We ran r2SCAN-D4//ωB97X-D3(BJ) on the GaH + Br channel of gas-phase GaHBr dissociation (remark: not checked against measurements) and found that its bond dissociation energy D_0 is 2.66 eV. We ran B2GP-PLYP-D3(BJ)//ωB97X-D3(BJ) on the AgF + F channel of gas-phase AgF2 dissociation (remark: not checked against measurements) and found that its bond dissociation energy D_0 is 1.86 eV. We ran ωB97M-V//ωB97X-D3(BJ) on the CH2CCl + H channel of gas-phase C2H3Cl dissociation (parent molecule: chloroethylene) (remark: not checked against measurements) and found that its bond dissociation energy D_0 is 4.64 eV. When the gas-phase dissociation CH3CF=CH2 → CH3CFCH + H (parent molecule: 2-fluoropropene) is calculated with PBE0-D3(BJ)//ωB97X-D3(BJ) (remark: not checked against measurements), the bond dissociation energy D_0 is 4.77 eV.